We ran DD-RSH-CAM on the Mnᵢ defect in tetraboron carbide (#8) and found that its distance from the Mn atom to its nearest neighbour, B (charge +2) is 2.04 Å, its distance from the Mn atom to its nearest neighbour, B (charge +1) is 2.04 Å, its distance from the Mn atom to its nearest neighbour, B (charge 0) is 1.97 Å, its distance from the Mn atom to its nearest neighbour, B (charge -1) is 1.92 Å and its distance from the Mn atom to its nearest neighbour, B (charge -2) is 1.93 Å.
We ran HSE06 on r2SCAN geometries on an O atom (neighbours Zn at 1.97 Å (which has 3 O), Zn at 1.97 Å (4 O), In at 2.21 Å (6 O), Zn at 2.23 Å (5 O); 3.24 Å from the defect) at an O vacancy with one H 2.1 Å away (charge 0; as H on metal; the missing O was bonded to 4 Zn; the metals nearest to the vacant site are Zn at 1.9 Å, Zn at 2.0 Å, Zn at 2.1 Å, Zn at 2.4 Å and Zn at 2.7 Å) in amorphous oxide of In and Zn in the atomic ratio 1:5 (remark: a learned potential made the glass; it may ionize in a larger cell; this form is never the stable one in HSE06) and found that its net s spin on the atom (in its PAW sphere) is 0.004 electrons and its net p spin on the atom (in its PAW sphere) is 0.029 electrons.
When the adsorbed product of the step AlMe2* → AlMe* + Me* (earlier: AlMe3 monomer dissociates at its bond to Me) on adsorbate-free Rh (111) facet (adsorbed at a surface density of 1.01 × 10¹⁴ per cm²) is calculated with r2SCAN on r2SCAN+rVV10 geometries (remark: the product may have lower forms), the work function with the adsorbate is 4.33 eV.
We ran r²SCAN on barium titanium oxide (#99) (tetragonal perovskite, pulled along [101] with every other stress component zero) (remark: in r2SCAN the structure is unstable, or nearly so, even before it's strained) and found that its volume change (at 10% tensile strain) is 8.2 % and its volume change (at 12.5% tensile strain) is 10.4 %.